Calculated properties

r2SCAN run on ZnIn9Bi2 (#123) finished: states at Fermi level with spin-orbit coupling = 0.47 per eV per atom